Calculated properties

AgZn2F5 in Cmcm was studied in r²SCAN, where its electron effective mass equals 0.46 m_e. Within PBEsol, Ga2Si2O7 in P21/c is found to have an electron effective mass of 0.38 m_e. Ba2GeO2Te2 in P21/m was studied in mTASK, where its electron effective mass equals 0.25 m_e. Within HSE06+D3, a sheet of SiAsS in P-1 (1 layer) is found to have an electron effective mass of 0.31 m_e. Hf2Zr3S7Se3 in Cm was studied in rev-vdW-DF2 (remark: doubtful), where its electron effective mass equals 0.58 m_e. Within r²SCAN, Zn2Cd2MgS5 in Imm2 is found to have an electron effective mass of 0.21 m_e. Zn3CdSe2Te2 in P3m1 was studied in r²SCAN, where its electron effective mass equals 0.11 m_e. SnAgFrF6 in P312 was studied in r²SCAN, where its electron effective mass equals 0.60 m_e. Within PBEsol, Ag2AuVTe4 in P-42m (remark: doubtful) is found to have an electron effective mass of 2.90 m_e. RaI4 in P-1 was studied in r²SCAN (remark: doubtful), where its electron effective mass equals 0.62 m_e. SrCa3Zn4O8 in Pm was studied in r²SCAN, where its electron effective mass equals 0.35 m_e. A sheet of SiSbSe3 in R-3 (2 layers) was studied in r2SCAN+D3(BJ)-ATM+SOC, where its electron effective mass equals 0.17 m_e. Within HSE06+D3, a sheet of SiBiTe3 in P-31m (number of layers: 1) is found to have an electron effective mass of 0.14 m_e. Li2KSb in Pmmn was studied in HSE06, where its electron effective mass equals 0.27 m_e. Within r2SCAN+rVV10, a sheet of AgCrP2S6 in P2/c (1 layer) (remark: not the ground state) is found to have an electron effective mass of 1.26 m_e. Ta2ScLaO8 in P2 was studied in PBEsol, where its electron effective mass equals 2.36 m_e. Within HSE06, a sheet of MoTe2 in P-6m2 (3-layer stack) (remark: doubtful) is found to have an electron effective mass of 0.52 m_e. MgSn7O8 in Amm2 was studied in rev-vdW-DF2, where its electron effective mass equals 0.46 m_e. Within r²SCAN, Mg6SSe5 in P31m is found to have an electron effective mass of 0.22 m_e. Sr2Ba2P2O in I4/mmm was studied in HSE06, where its electron effective mass equals 0.28 m_e. BiSbSTe2 in Cm was studied in optB88-vdW, where its electron effective mass equals 0.22 m_e. SrPb2B3P3O15 in C2 was studied in r²SCAN (remark: doubtful), where its electron effective mass equals 1.53 m_e. Within r²SCAN, MnK2F5 in P4/mmm (remark: not the ground state; doubtful) is found to have an electron effective mass of 3.11 m_e. ZnLiCl3 in Cmc21 was studied in vdW-DF3-opt2, where its electron effective mass equals 0.45 m_e. K3NbO2SeS in Cm was studied in PBEsol, where its electron effective mass equals 1.09 m_e. Within PBEsol, titanite-type AlCaSiO4F is found to have an electron effective mass of 0.47 m_e. A sheet of ordered WS1.5Te0.5 in P2/m (2-layer stack) was studied in r2SCAN+D3(BJ), where its electron effective mass equals 0.56 m_e. As measured, SiC (α, P63mc) has an electron mass of 0.62 m_e (weighted average over directions). SiC in R3m was studied in HSE06, where its electron effective mass equals 0.33 m_e. ScCuOS in R-3m was studied in r2SCAN+rVV10, where its electron effective mass equals 1.32 m_e. Within HISS, a sheet of Ga3InTeSe3 in Cm (2-layer stack) is found to have an electron effective mass of 0.16 m_e. Ag2CaBaSeTeF2 in Imm2 was studied in r²SCAN, where its electron effective mass equals 0.30 m_e. Within HSEsol, BaLi2SiTe4 in I-42m is found to have an electron effective mass of 0.32 m_e.